Calculated properties

Within LDA, wurtzite-type Al₀.₈₃Sc₀.₁₇N with gallium substituted on 8.33% of the cation sites (no applied stress, one SQS realization with cell contents Al₃₆Sc₈Ga₄N₄₈) is found to have a piezoelectrically stiffened longitudinal sound velocity along the c axis of 9.35 km/s.
Within r²SCAN+rVV10, wurtzite AlN alloyed with Mg and Zr at 8.33% and 8.33% of the cation sites, respectively ((0001) thin film under -3% biaxial strain, one quasirandom Al₄₀Mg₄Zr₄N₄₈ supercell) (remark: not checked against measurements) is found to have a piezoelectrically stiffened longitudinal sound velocity along the c axis of 10.52 km/s.
wurtzite Al0.75Sc0.25N with O on 6.25% of the anion sites and compensating vacancies on 2.08% of the cation sites ((0001) film at 0% biaxial strain, one quasi-random Al35Sc12N45O3 cell) was studied in r2SCAN (remark: not checked against measurements), where its piezoelectrically stiffened longitudinal sound velocity along the c axis equals 9.37 km/s.
Within HSE06, wurtzite-type Al₀.₇₅Sc₀.₂₅N doped with beryllium on 8.33% of the cation sites and oxygen on 8.33% of the anion sites (no applied stress, one SQS realization with cell contents Al₃₂Sc₁₂Be₄N₄₄O₄) is found to have a piezoelectrically stiffened longitudinal sound velocity along the c axis of 9.27 km/s.
Within PBEsol, wurtzite-type Al₀.₆₇Sc₀.₃₃N with lanthanum substituted on 16.7% of the cation sites ((0001) thin film under -2% biaxial strain, one quasirandom Al₂₄Sc₁₆La₈N₄₈ supercell) (remark: not checked against measurements) is found to have a piezoelectrically stiffened longitudinal sound velocity along the c axis of 7.24 km/s.
Within r2SCAN, wurtzite-type GaN with scandium substituted on 8.33% of the cation sites ((0001) thin film under +2% biaxial strain, one quasirandom Ga₄₄Sc₄N₄₈ supercell) (remark: not checked against measurements) is found to have a piezoelectrically stiffened longitudinal sound velocity along the c axis of 7.57 km/s.
hexagonal wurtzite GaN with 8.33% anion-site As doping (Ga₄₈N₄₄As₄ supercell, cell shape and volume relaxed to zero stress) was studied in r2SCAN (remark: not checked against measurements), where its piezoelectrically stiffened longitudinal sound velocity along the c axis equals 7.75 km/s.
wurtzite GaN alloyed with Ca and Ti at 25% and 25% of the cation sites, respectively (no applied stress, one SQS realization with cell contents Ga₂₄Ca₁₂Ti₁₂N₄₈) was studied in LDA (remark: not checked against measurements), where its piezoelectrically stiffened longitudinal sound velocity along the c axis equals 6.68 km/s.
Within r2SCAN, wurtzite-type AlN with lutetium substituted on 8.33% of the cation sites ((0001) thin film under +3% biaxial strain, one quasirandom Al₄₄Lu₄N₄₈ supercell) (remark: not checked against measurements) is found to have a piezoelectrically stiffened longitudinal sound velocity along the c axis of 8.91 km/s.
wurtzite-type ZnO with beryllium substituted on 50% of the cation sites (no applied stress, one SQS realization with cell contents Zn₂₄Be₂₄O₄₈) was studied in r2SCAN (remark: not checked against measurements), where its piezoelectrically stiffened longitudinal sound velocity along the c axis equals 7.46 km/s.
Within LDA, wurtzite-type Al₀.₇₅Sc₀.₂₅N with boron substituted on 8.33% of the cation sites (no applied stress, one SQS realization with cell contents Al₃₂Sc₁₂B₄N₄₈) is found to have a piezoelectrically stiffened longitudinal sound velocity along the c axis of 9.08 km/s.
wurtzite GaN alloyed with Zn and Mo at 6.25% and 2.08% of the cation sites, respectively (no applied stress, one SQS realization with cell contents Ga₄₄Zn₃MoN₄₈) was studied in PBEsol (remark: not checked against measurements), where its piezoelectrically stiffened longitudinal sound velocity along the c axis equals 7.67 km/s.
wurtzite Ga0.75Sc0.25N with La on 12.5% of the cation sites (stress-free, one quasi-random Ga30Sc12La6N48 cell) was studied in HSE06 (remark: not checked against measurements), where its piezoelectrically stiffened longitudinal sound velocity along the c axis equals 6.57 km/s.
Within r²SCAN+rVV10, wurtzite-type Al₀.₇₅Sc₀.₂₅N doped with silicon on 8.33% of the cation sites and carbon on 8.33% of the anion sites (no applied stress, one SQS realization with cell contents Al₃₂Sc₁₂Si₄C₄N₄₄) is found to have a piezoelectrically stiffened longitudinal sound velocity along the c axis of 9.37 km/s.
wurtzite-type Al₀.₆₇Sc₀.₃₃N with gallium substituted on 8.33% of the cation sites ((0001) thin film under -2% biaxial strain, one quasirandom Al₂₈Sc₁₆Ga₄N₄₈ supercell) was studied in r2SCAN (remark: not checked against measurements), where its piezoelectrically stiffened longitudinal sound velocity along the c axis equals 8.97 km/s.
Within LDA, wurtzite-type AlN doped with titanium on 8.33% of the cation sites and carbon on 8.33% of the anion sites (no applied stress, one SQS realization with cell contents Al₄₄Ti₄C₄N₄₄) is found to have a piezoelectrically stiffened longitudinal sound velocity along the c axis of 10.19 km/s.
Within r²SCAN+rVV10, wurtzite AlN with Mg on 8.33% of the cation sites and Ta on 4.17% of the cation sites (stress-free, one quasi-random Al42Mg4Ta2N48 cell) is found to have a piezoelectrically stiffened longitudinal sound velocity along the c axis of 9.91 km/s.
Within r2SCAN, wurtzite AlN with Ca on 25% of the cation sites and Ti on 25% of the cation sites (stress-free, one quasi-random Al24Ca12Ti12N48 cell) is found to have a piezoelectrically stiffened longitudinal sound velocity along the c axis of 8.17 km/s.
wurtzite GaN alloyed with Mg and Hf at 25% and 25% of the cation sites, respectively (no applied stress, one SQS realization with cell contents Ga₂₄Mg₁₂Hf₁₂N₄₈) was studied in HSE06 (remark: not checked against measurements), where its piezoelectrically stiffened longitudinal sound velocity along the c axis equals 5.87 km/s.
Within HSE06, wurtzite-type AlN doped with calcium on 2.08% of the cation sites and oxygen on 2.08% of the anion sites (no applied stress, one SQS realization with cell contents Al₄₇CaN₄₇O) is found to have a piezoelectrically stiffened longitudinal sound velocity along the c axis of 10.95 km/s.
Within r²SCAN+rVV10, wurtzite GaN alloyed with Be and Ti at 4.17% and 4.17% of the cation sites, respectively (no applied stress, one SQS realization with cell contents Ga₄₄Be₂Ti₂N₄₈) (remark: not checked against measurements) is found to have a piezoelectrically stiffened longitudinal sound velocity along the c axis of 8.14 km/s.
Within HSE06, wurtzite AlN with Mg on 12.5% of the cation sites and Zr on 12.5% of the cation sites, with the dopants confined to every second basal plane (stress-free, Al36Mg6Zr6N48 cell) is found to have a piezoelectrically stiffened longitudinal sound velocity along the c axis of 9.38 km/s.
wurtzite-type Al₀.₇₅Sc₀.₂₅N with gallium substituted on 50% of the cation sites (no applied stress, one SQS realization with cell contents Ga₂₄Sc₁₂Al₁₂N₄₈) was studied in r2SCAN, where its piezoelectrically stiffened longitudinal sound velocity along the c axis equals 7.90 km/s.
Within r²SCAN+rVV10, wurtzite GaN with Sc on 50% of the cation sites (stress-free, one quasi-random Ga24Sc24N48 cell) (remark: not checked against measurements) is found to have a piezoelectrically stiffened longitudinal sound velocity along the c axis of 6.60 km/s.
Within LDA, wurtzite AlN with In on 8.33% of the cation sites ((0001) film at +2% biaxial strain, one quasi-random Al44In4N48 cell) (remark: not checked against measurements) is found to have a piezoelectrically stiffened longitudinal sound velocity along the c axis of 9.69 km/s.
Within r²SCAN+rVV10, wurtzite AlN with Mg on 16.7% of the cation sites and Zr on 16.7% of the cation sites ((0001) film at -2% biaxial strain, one quasi-random Al32Mg8Zr8N48 cell) (remark: not checked against measurements) is found to have a piezoelectrically stiffened longitudinal sound velocity along the c axis of 9.12 km/s.
Within LDA, wurtzite-type AlN with yttrium substituted on 8.33% of the cation sites ((0001) thin film under +2% biaxial strain, one quasirandom Al₄₄Y₄N₄₈ supercell) (remark: not checked against measurements) is found to have a piezoelectrically stiffened longitudinal sound velocity along the c axis of 9.57 km/s.
wurtzite-type GaN with scandium substituted on 25% of the cation sites (no applied stress, one SQS realization with cell contents Ga₃₆Sc₁₂N₄₈) was studied in LDA (remark: not checked against measurements), where its piezoelectrically stiffened longitudinal sound velocity along the c axis equals 7.27 km/s.
Within LDA, wurtzite-type ZnO with magnesium substituted on 50% of the cation sites ((0001) thin film under -3% biaxial strain, one quasirandom Zn₂₄Mg₂₄O₄₈ supercell) (remark: not checked against measurements) is found to have a piezoelectrically stiffened longitudinal sound velocity along the c axis of 7.84 km/s.
Within LDA, wurtzite GaN with Ca on 25% of the cation sites and Si on 25% of the cation sites (stress-free, one quasi-random Ga24Ca12Si12N48 cell) (remark: not checked against measurements) is found to have a piezoelectrically stiffened longitudinal sound velocity along the c axis of 7.65 km/s.
wurtzite AlN alloyed with Mg and Ti at 12.5% and 12.5% of the cation sites, respectively (no applied stress, one SQS realization with cell contents Al₃₆Mg₆Ti₆N₄₈) was studied in HSE06, where its piezoelectrically stiffened longitudinal sound velocity along the c axis equals 9.70 km/s.
wurtzite-type AlN with boron substituted on 8.33% of the cation sites ((0001) thin film under -3% biaxial strain, one quasirandom Al₄₄B₄N₄₈ supercell) was studied in r²SCAN+rVV10 (remark: not checked against measurements), where its piezoelectrically stiffened longitudinal sound velocity along the c axis equals 11.77 km/s.